WF₆ adsorbate on the clean (0001) surface of titanium, adsorbed as the whole molecule, 0.84 per square nanometre by r2SCAN+rVV10 (remark: partly dissociated, with a bond stretched by over 18%; the slab's magnetism is unchecked; the slab's magnetism is probably much exaggerated; at best metastable, as a reacted form is lower in r2SCAN+rVV10) -> deformation energy of the surface 0.11 eV, deformation energy of the adsorbate 4.45 eV, interaction energy of the deformed adsorbate and surface -7.72 eV, nonlocal dispersion term of the adsorption energy -0.36 eV